Calculated properties

formula  space group  method  result
KSc2F7  I4/mmm  r2SCAN  mass per unit volume 3.37 g/cm³; E_coh per atom 5.49 eV atom⁻¹
orthorhombic CsLi₂Cl₃  Pbcn  r²SCAN+rVV10  mass per unit volume 2.78 g/cm³; decomposition energy (negative if stable) 1 meV/atom; E_coh per atom 3.52 eV atom⁻¹